Simulation summary

According to DFT-LDA, wurtzite-type ZnS with calcium substituted on 4.17% of the cation sites (cell and ions relaxed to zero stress, one Zn₄₆Ca₂S₄₈ SQS cell, single ferroelectric domain) (remark: not checked against measurements) has a stiffness tensor element c11 of 128 GPa, a stiffness tensor element c12 of 64 GPa, a stiffness tensor element c13 of 54 GPa, a stiffness tensor element c33 of 143 GPa and a stiffness tensor element c44 of 28 GPa. According to r2SCAN-D4//ωB97X-D3(BJ), the gas-phase ligand-exchange reaction ZrCl₄ + BBr₃ → ZrBrCl₃ + BBr₂Cl (remark: not checked against measurements) has a 298 K enthalpy of the transition structure for elementary step 1 of 2 on the singlet PES relative to infinitely separated reactants of 13.3 kJ mol⁻¹. According to r2SCAN on HSE06 geometries, Nb(Zr)–Hᵢ in monoclinic zirconium dioxide (charge -1, spin 1/2, about C1 symmetry, nucleus: O with 2 Zr at 2.03 to 2.14 Å and 1 Nb at 2.08 Å, 2.08 Å from the atom with the most spin) has a nuclear quadrupole coupling constant of ¹⁷O of -1.01 MHz and a net unpaired spin inside the atomic Voronoi polyhedron of 0.036 electrons. According to PBEsol on HSE06 geometries, the Te(O) defect in low quartz (silica) (charge +1, spin 1/2, about C1 symmetry, nucleus: O with 2 Si at 1.63 Å, 3.11 Å from the atom with the most spin) has a ¹⁷O Fermi contact term of -27.0 MHz, an A_dip(¹⁷O) (A∥ = A_iso + 2A_dip) of -6.07 MHz, a nuclear quadrupole coupling constant of ¹⁷O of -4.84 MHz and a net unpaired spin inside the atomic Voronoi polyhedron of 0.057 electrons. According to r2SCAN+rVV10, the band of the bend of OH bonded to Ga and In (mixed with the Ga-O stretch of OH bonded to Ga and In; the lower in wavenumber of 2 such; one mode per cell) at the reacting site after the step O-MoO2Cl* + H2O → O-MoO2(OH)* + HCl (earlier: MoO2Cl2 binds at O-H and loses Cl as HCl) on amorphous InGaZnO₄ surface carrying 6.9 × 10¹⁴ OH/cm² (slab model with a cell area of 1.2 nm²) (remark: not checked against measurements; one small patch, and a learned potential made the glass; the product may have lower forms) has a surface-normal component of the infrared intensity per cell of 0.0 km/mol. At the r2SCAN with HSE06 band edges level, Si on O's site in rhombohedral LaAlO3 (R-3c) (in the growth that favours it most, with chemical potentials relative to the elements of -0.15 eV for Si and -5.33 eV for O) (remark: not checked against measurements) shows an E_form at the VBM (q = +3) of -2.93 eV, an E_form at the VBM (q = +2) of 0.36 eV, an E_form at the VBM (q = +1) of 4.00 eV, an E_form at the VBM (q = 0) of 7.57 eV and an E_form at the VBM (q = -1) of 11.62 eV. At the harmonic transition-state theory on rev-vdW-DF2 level, the reaction AlCl2* + CuI* → AlCl2I* + Cu* on Al/Cu-terminated θ-CuAl2(101) (remark: this method missed its lab check on barriers; the saddle is only one stage's, and another may be higher; DFT didn't follow the whole path) shows a log10 of the forward rate constant in s⁻¹ at 200 °C, per site at unit coverages of 9.8, a log10 of the forward rate constant in s⁻¹ at 300 °C, per site at unit coverages of 10.1, a log10 of the forward rate constant in s⁻¹ at 400 °C, per site at unit coverages of 10.4 and a log10 of the site-normalized backward rate constant in s⁻¹ at unit coverages, 300 °C of 10.8. At the r2SCAN+rVV10 level, the band of the C-C stretch of CH bonded to two C and Mo (mixed with the bend of CH bonded to two C and Mo; bend of CH bonded to two C and two Mo; the 2nd highest in wavenumber of 3 such; 2 modes per cell) at the reacting site after the step aniline → NHPh* + H* (aniline dissociates at a bond to H) on bare Mo(110) (1.1 nm² cell) (remark: such values missed their lab check in r2SCAN+rVV10; the product may have lower forms) shows an intensity-weighted mean harmonic frequency of 1340 1/cm and a vibrational wavenumber in the harmonic approximation with hydrogen exchanged for deuterium of 1264 1/cm.